Simulation summary

LC-ωPBE-D3(BJ)/SMD//B3LYP-D4 predicts that aqueous acid attack by H3O⁺ on cluster-modeled InAs (In(OH)2(H2O)-AsH2) with hydrolytic In-As bond rupture (1 further explicit water, etchant at 1 mol/L, hydrolysis) (remark: this method missed its lab check; the change with temperature is unreliable; the metal has fewer neighbors than in many solids, so may react far more easily than its film; the metal may hold too few waters; with so few waters the barrier may be far off; ωB97M-V's barriers on metals are below measured ones) has a log10 of the pseudo-first-order Eyring rate constant per bond in s⁻¹ at 80 °C and 1 mol/L etchant of -1.9 and a log10 of the pseudo-first-order Eyring rate constant per bond in s⁻¹ at 160 °C and 1 mol/L etchant of 0.3.
DLPNO-CCSD(T)/CBS//B3LYP-D4 plus ωB97M-V/SMD solvation gives the aqueous cleavage of the Si-C bond of Si(OH)3-CH3 (a cluster model of a low-k organosilicate) by OH⁻ (4 further explicit waters, etchant at 1 mol/L, associative path) (remark: this method missed its lab check; the change with temperature is unreliable; B3LYP-D4 and ωB97M-V disagree, so the saddle may be misplaced) a log10 of the pseudo-first-order Eyring rate constant per bond in s⁻¹ at 80 °C and 1 mol/L etchant of -7.3.
LC-ωPBE-D3(BJ)/SMD//B3LYP-D4 gives the aqueous oxidation of the Si-P bond of SiH2(OH)-PH2 (a cluster model of phosphorus-doped silicon) by H2O2 with NH3 (3 further explicit waters, etchant at 1 mol/L, its parts already together, multistep oxidation) (remark: this method missed its lab check; the change with temperature is unreliable) a base-10 logarithm of the per-bond Eyring rate in s⁻¹ at 80 °C and a pre-associated etchant concentration of 1 mol L⁻¹ of 0.5.
r2SCAN-D4/SMD//B3LYP-D4 predicts that the oxidation of the Ge–H bond in the Ge cluster model Ge(GeH3)3-H by H2SO5 in aqueous solution (3 further explicit waters, etchant at 1 mol/L, its parts already together, one-step oxidation) (remark: this method missed its lab check; the change with temperature is unreliable; B3LYP-D4 and ωB97M-V disagree, so the saddle may be misplaced; ωB97M-V's barriers for Ge and SiGe are far above those from measured etch rates) has a base-10 logarithm of the per-bond Eyring rate in s⁻¹ at 80 °C and a pre-associated etchant concentration of 1 mol L⁻¹ of 3.3 and a base-10 logarithm of the per-bond Eyring rate in s⁻¹ at 130 °C and a pre-associated etchant concentration of 1 mol L⁻¹ of 3.4.
LC-ωPBE-D3(BJ)/SMD//B3LYP-D4 predicts that the MoO2(OH)-OMoO2OH + 2 HF reaction (aqueous, Mo-O cleavage, MoO3 cluster model) (3 further explicit waters, etchant at 1 mol/L, its parts already together, a path on which the metal first binds the new group) (remark: this method missed its lab check; the change with temperature is unreliable; a lower path may exist; the metal has fewer neighbors than in many solids, so may react far more easily than its film; the metal may hold too few waters; ωB97M-V's barriers on metals are below measured ones; forms with a further bridge, which can be much lower, were left out) has a base-10 logarithm of the per-bond Eyring rate in s⁻¹ at 80 °C and a pre-associated etchant concentration of 1 mol L⁻¹ of 7.8.
DLPNO-CCSD(T)/CBS//B3LYP-D4 plus ωB97M-V/SMD solvation gives HF-induced splitting of SiF3-N(CH3)SiH3 (SiCN model cluster) at its Si–N bond under aqueous conditions (3 further explicit waters, etchant at 1 mol/L, associative path) (remark: this method missed its lab check; the change with temperature is unreliable; ωB97M-V's Si-N barriers are far below those from measured etch rates) a log10 of the pseudo-first-order Eyring rate constant per bond in s⁻¹ at 80 °C and 1 mol/L etchant of 5.0.
r2SCAN-D4/SMD//B3LYP-D4 gives the aqueous cleavage of the Ga-O bond of Ga(OH)2(H2O)-OZn(OH)(H2O)2 (a cluster model of an oxide of In, Ga, Zn or Sn, such as IGZO or ITO) by water (3 further explicit waters, in pure water, hydrolysis) (remark: this method missed its lab check; the change with temperature is unreliable; the metal has fewer neighbors than in many solids, so may react far more easily than its film; the metal may hold too few waters; ωB97M-V's barriers on metals are below measured ones; forms with a further bridge, which can be much lower, were left out) a base-10 logarithm of the per-bond Eyring rate (s⁻¹) in neat water at 80 °C of 8.2 and a base-10 logarithm of the per-bond Eyring rate (s⁻¹) in neat water at 160 °C of 8.2.
ωB97M-V/C-PCM//B3LYP-D4 predicts that oxidation of the Si-H bond of SiH2(SiH3)-H by H2O2 in NH3-containing aqueous solution, SiH2(SiH3)-H modelling Si (3 further explicit waters, etchant at 1 mol/L, its parts already together, multistep oxidation) (remark: this method missed its lab check; the change with temperature is unreliable) has a base-10 logarithm of the per-bond Eyring rate in s⁻¹ at 80 °C and a pre-associated etchant concentration of 1 mol L⁻¹ of -5.6.
PBE0-D3(BJ)/SMD//B3LYP-D4 predicts that aqueous acid attack by H3O⁺ on cluster-modeled SnO2 (Sn(OH)3-OSn(OH)3) with hydrolytic Sn-O bond rupture (3 further explicit waters, etchant at 1 mol/L, hydrolysis) (remark: this method missed its lab check; the change with temperature is unreliable; the metal has fewer neighbors than in many solids, so may react far more easily than its film; the metal may hold too few waters; ωB97M-V's barriers on metals are below measured ones; forms with a further bridge, which can be much lower, were left out) has a log10 of the pseudo-first-order Eyring rate constant per bond in s⁻¹ at 80 °C and 1 mol/L etchant of 6.7 and a log10 of the pseudo-first-order Eyring rate constant per bond in s⁻¹ at 160 °C and 1 mol/L etchant of 7.6.
LC-ωPBE-D3(BJ)/SMD//B3LYP-D4 gives the WO2(OH)-OWO2OH + 2 HF reaction (aqueous, W-O cleavage, WO3 cluster model) (3 further explicit waters, etchant at 1 mol/L, its parts already together, a path on which the metal first binds the new group) (remark: this method missed its lab check; the metal has fewer neighbors than in many solids, so may react far more easily than its film; the metal may hold too few waters; ωB97M-V's barriers on metals are below measured ones; forms with a further bridge, which can be much lower, were left out) a base-10 logarithm of the per-bond Eyring rate in s⁻¹ at 25 °C and a pre-associated etchant concentration of 1 mol L⁻¹ of 3.7.
r2SCAN-D4/SMD//B3LYP-D4 gives H2O2/F⁻ oxidation of the Si-Si bond in the silicon cluster model Si(SiH3)2F-SiH3, in water (3 further explicit waters, etchant at 1 mol/L, its parts already together, multistep oxidation) (remark: this method missed its lab check; the change with temperature is unreliable) a base-10 logarithm of the per-bond Eyring rate in s⁻¹ at 80 °C and a pre-associated etchant concentration of 1 mol L⁻¹ of 8.1.
PBE0-D3(BJ)/SMD//B3LYP-D4 predicts that the aqueous reaction SiF3-N(SiH3)2 + F⁻ (Si–N cleavage, SiN_x cluster model) (2 further explicit waters, etchant at 1 mol/L, associative path) (remark: this method missed its lab check; the change with temperature is unreliable; ωB97M-V's Si-N barriers are far below those from measured etch rates) has a log10 of the pseudo-first-order Eyring rate constant per bond in s⁻¹ at 80 °C and 1 mol/L etchant of 4.9.
PBE0-D3(BJ)/SMD//B3LYP-D4 gives the aqueous cleavage of the Si-Ge bond of SiH(OH)2-GeH3 (a cluster model of SiGe) by F⁻ with NH4⁺ (3 further explicit waters, etchant at 1 mol/L, its parts already together, associative path) (remark: this method missed its lab check; the change with temperature is unreliable; ωB97M-V's barriers for Ge and SiGe are far above those from measured etch rates) a base-10 logarithm of the per-bond Eyring rate in s⁻¹ at 80 °C and a pre-associated etchant concentration of 1 mol L⁻¹ of 6.1.
PBE0-D3(BJ)/SMD//B3LYP-D4 predicts that the aqueous cleavage of the Zr-O bond of Zr(OH)3-OZr(OH)3 (a cluster model of ZrO2) by HF2⁻ (2 further explicit waters, etchant at 1 mol/L, a path on which the metal first binds the new group) (remark: this method missed its lab check; the change with temperature is unreliable; the metal has fewer neighbors than in many solids, so may react far more easily than its film; the metal may hold too few waters; ωB97M-V's barriers on metals are below measured ones; forms with a further bridge, which can be much lower, were left out) has a log10 of the pseudo-first-order Eyring rate constant per bond in s⁻¹ at 80 °C and 1 mol/L etchant of 5.0.
ωB97M-V/C-PCM//B3LYP-D4 predicts that the aqueous cleavage of the Si-N bond of Si(CH2SiH3)(OH)2-NHSiH3 (a cluster model of SiCN) by HO2⁻ (keeping its O-O bond) (3 further explicit waters, etchant at 1 mol/L, associative path) (remark: this method missed its lab check; the change with temperature is unreliable; ωB97M-V's Si-N barriers are far below those from measured etch rates) has a log10 of the pseudo-first-order Eyring rate constant per bond in s⁻¹ at 80 °C and 1 mol/L etchant of 3.0.
ωB97M-V/C-PCM//B3LYP-D4 gives the aqueous cleavage of the Ge-O bond of Ge(GeH3)3-OGeH3 (a cluster model of germanium's native oxide) by F⁻ (3 further explicit waters, etchant at 1 mol/L, associative path) (remark: this method missed its lab check; the change with temperature is unreliable; rough, as its top isn't a saddle) a log10 of the pseudo-first-order Eyring rate constant per bond in s⁻¹ at 80 °C and 1 mol/L etchant of -1.3.